DFT results

formula, space group, functional, result, observed
LaRh5Si2, Immm, r2SCAN, ρ 9.17 g cm⁻³; formation energy with respect to competing phases 18 meV/atom; E_coh 5.90 eV per atom; total DOS at the Fermi energy 0.49 per eV per atom, -
ScInSe2, No. 166, r2SCAN+rVV10, ρ 5.27 g cm⁻³; formation energy with respect to competing phases 36 meV/atom; E_coh 4.43 eV per atom, -
Ca2SbBr, No. 166, r2SCAN+rVV10, ρ 3.73 g cm⁻³; formation energy with respect to competing phases 58 meV/atom; E_coh 3.78 eV per atom, -
Ti2Rh5Al, No. 55, r2SCAN, ρ 9.49 g cm⁻³; formation energy with respect to competing phases -29 meV/atom; E_coh 5.93 eV per atom; total DOS at the Fermi energy 0.54 per eV per atom, -
inverse Heusler Mn2CoSi, F-43m, r2SCAN, ρ 7.30 g cm⁻³; formation energy with respect to competing phases 56 meV/atom; E_coh 4.28 eV per atom; total DOS at the Fermi energy 0.46 per eV per atom, -
AgGa2S3I, No. 8, r2SCAN+rVV10, ρ 4.62 g cm⁻³; formation energy with respect to competing phases 24 meV/atom; E_coh 3.48 eV per atom, -
wurtzite-derived Zn2PN3, -, r2SCAN, ρ 5.40 g cm⁻³; formation energy with respect to competing phases -202 meV/atom; E_coh 4.00 eV per atom, -
Cs2HfCl6, Fm-3m, r2SCAN+rVV10, ρ 4.00 g cm⁻³; formation energy with respect to competing phases -76 meV/atom; E_coh 4.20 eV per atom, density = 3.9 g/cm³ (single crystal)
Zn2SnS4, No. 121, r2SCAN, ρ 3.98 g cm⁻³; formation energy with respect to competing phases 42 meV/atom; E_coh 3.30 eV per atom, -
chalcopyrite CuAlS2, No. 122, r2SCAN, ρ 3.50 g cm⁻³; formation energy with respect to competing phases -62 meV/atom; E_coh 4.32 eV per atom, density = 3.47 g/cm³ (chalcopyrite)
Sr2PI, No. 166, r2SCAN+rVV10, ρ 4.05 g cm⁻³; formation energy with respect to competing phases -75 meV/atom; E_coh 3.90 eV per atom, -
vacancy-ordered double perovskite Rb2TiBr6, -, r2SCAN+rVV10, ρ 4.13 g cm⁻³; formation energy with respect to competing phases -68 meV/atom; E_coh 3.43 eV per atom, -
K2HfBr6, No. 225, r2SCAN+rVV10, ρ 4.25 g cm⁻³; formation energy with respect to competing phases 17 meV/atom; E_coh 3.75 eV per atom, -
Ca2PI, No. 166, r2SCAN+rVV10, ρ 3.38 g cm⁻³; E_coh 4.00 eV per atom, -
TlYTe2, No. 166, r2SCAN+rVV10, ρ 6.68 g cm⁻³; formation energy with respect to competing phases -53 meV/atom; E_coh 4.17 eV per atom, "density = 6.49 g/cm³ (α-NaFeO2 type, X-ray density)"
Ag2GeS3, No. 36, r2SCAN, ρ 4.76 g cm⁻³; formation energy with respect to competing phases 0 meV/atom; E_coh 3.38 eV per atom, "density = 4.828 g/cm³ (orthorhombic, calculated from lattice parameters, X-ray)"
Ag2MgI4, No. 121, r2SCAN, ρ 4.65 g cm⁻³; formation energy with respect to competing phases 20 meV/atom; E_coh 2.47 eV per atom, -
Ba2BiCl, No. 166, r2SCAN+rVV10, ρ 5.45 g cm⁻³; formation energy with respect to competing phases 96 meV/atom; E_coh 3.91 eV per atom, -